HSE run on Ti2GaC MAX phase [P63/mmc], (11-20) surface, 7.6 Å film finished: WF = 2.98 eV
r²SCAN run on monoclinic La2AgSi (010) [P21/m], 8.8-Å-thick slab finished: WF = 2.82 eV
r2SCAN+SOC run on cubic LaRhSi [P213], Sn-on-Si substitution, 1 of 8 replaced finished: DOS within ~0.4 eV of E_F = 0.423 states/eV per atom
MS-PBEl run on LiTl2TiCl6 [P-3m1], (10-10) surface, 11.9 Å film finished: electron affinity χ = 3.60 eV
GGA-PBEsol run on tetragonal K2SCl4Br2 (101) [I4/m], 17.0-Å-thick slab finished: ionization potential = 6.25 eV
r2SCAN+SOC run on epsilon-titanium monoxide, Lu-on-Ti substitution (3-fold site), 1 of 18 replaced finished: substitutional energy = 0.27 eV
optB88-vdW run on cubic Y4Bi3 [I-43d], Sn-on-Bi substitution, 1 of 12 replaced (remark: doubtful: it includes the strain energy of another functional's geometry) finished: substitutional energy = 0.04 eV
GGA-PBEsol run on CdZnS2 [Cm], (010) surface, 9.8 Å film finished: surface energy σ = 0.46 J/m^2